First-principles data

Sc₄Pd₂CuAu [R3̄m]
functional: DFT-r2SCAN
plasma frequency: 5.37 eV
r.m.s. Fermi speed: 5.46 ×10⁵ m/s
ρ0λ product: 9.90 ×10⁻¹⁶ Ω m²
lowest plasma frequency ωp: 5.34 eV
plasma frequency along the direction where it is highest: 5.44 eV
electrical resistivity times electron mean free path (ρ·λ) for transport along the best axis: 9.73 ×10⁻¹⁶ Ω m²

NdGa [Cmcm]
functional: DFT-r2SCAN
plasma frequency: 2.94 eV
r.m.s. Fermi speed: 3.29 ×10⁵ m/s
ρ0λ product: 20.4 ×10⁻¹⁶ Ω m²
lowest plasma frequency ωp: 2.64 eV
plasma frequency along the direction where it is highest: 3.47 eV
electrical resistivity times electron mean free path (ρ·λ) for transport along the best axis: 14.7 ×10⁻¹⁶ Ω m²

ScZr₂P₃ [Pnma]
functional: DFT-r2SCAN
plasma frequency: 4.85 eV
r.m.s. Fermi speed: 6.69 ×10⁵ m/s
ρ0λ product: 14.8 ×10⁻¹⁶ Ω m²
lowest plasma frequency ωp: 4.31 eV
plasma frequency along the direction where it is highest: 5.46 eV
electrical resistivity times electron mean free path (ρ·λ) for transport along the best axis: 11.8 ×10⁻¹⁶ Ω m²

La₃IrAg [Pnma]
functional: DFT-r2SCAN
plasma frequency: 2.18 eV
r.m.s. Fermi speed: 2.51 ×10⁵ m/s
ρ0λ product: 28.4 ×10⁻¹⁶ Ω m²
lowest plasma frequency ωp: 1.80 eV
plasma frequency along the direction where it is highest: 2.73 eV
electrical resistivity times electron mean free path (ρ·λ) for transport along the best axis: 18.8 ×10⁻¹⁶ Ω m²

La₆CBi₂N [Fm3̄m]
functional: r²SCAN+rVV10
plasma frequency: 4.35 eV
r.m.s. Fermi speed: 4.98 ×10⁵ m/s
ρ0λ product: 14.0 ×10⁻¹⁶ Ω m²

SrWMnP2 [I-4m2]
functional: DFT-r2SCAN
plasma frequency: 3.15 eV
r.m.s. Fermi speed: 3.68 ×10⁵ m/s
ρ0λ product: 19.5 ×10⁻¹⁶ Ω m²
lowest plasma frequency ωp: 2.11 eV
plasma frequency along the direction where it is highest: 3.56 eV
electrical resistivity times electron mean free path (ρ·λ) for transport along the best axis: 16.1 ×10⁻¹⁶ Ω m²

Y₃Sc₅ [Pmm2]
functional: DFT-r2SCAN
plasma frequency: 2.63 eV
r.m.s. Fermi speed: 2.80 ×10⁵ m/s
ρ0λ product: 20.9 ×10⁻¹⁶ Ω m²
lowest plasma frequency ωp: 1.85 eV
plasma frequency along the direction where it is highest: 3.27 eV
electrical resistivity times electron mean free path (ρ·λ) for transport along the best axis: 14.1 ×10⁻¹⁶ Ω m²

Ti2Mo5 [R-3m]
functional: DFT-r2SCAN
plasma frequency: 5.23 eV
r.m.s. Fermi speed: 4.68 ×10⁵ m/s
ρ0λ product: 9.25 ×10⁻¹⁶ Ω m²
lowest plasma frequency ωp: 5.06 eV
plasma frequency along the direction where it is highest: 5.57 eV
electrical resistivity times electron mean free path (ρ·λ) for transport along the best axis: 8.29 ×10⁻¹⁶ Ω m²